Simulation summary

BaNiCuAl5 (Imm2) | r2SCAN | volume-specific absorption cross-section σ_abs/V of a small sphere in H₂O (400–700 nm) 13 μm²/μm³ | volume-specific absorption cross-section σ_abs/V of a small sphere in H₂O (700–1350 nm) 5.8 μm²/μm³
IrMgLa2O6 (R-3) | r2SCAN | volume-specific absorption cross-section σ_abs/V of a small sphere in H₂O (400–700 nm) 2.3 μm²/μm³ | volume-specific absorption cross-section σ_abs/V of a small sphere in H₂O (700–1350 nm) 0.23 μm²/μm³
Ni7Ga (Fm-3m) | r2SCAN | volume-specific absorption cross-section σ_abs/V of a small sphere in H₂O (400–700 nm) 16 μm²/μm³ | volume-specific absorption cross-section σ_abs/V of a small sphere in H₂O (700–1350 nm) 3.5 μm²/μm³
Mo3PdPtN (P213) | r2SCAN | volume-specific absorption cross-section σ_abs/V of a small sphere in H₂O (400–700 nm) 8.2 μm²/μm³ | volume-specific absorption cross-section σ_abs/V of a small sphere in H₂O (700–1350 nm) 2.6 μm²/μm³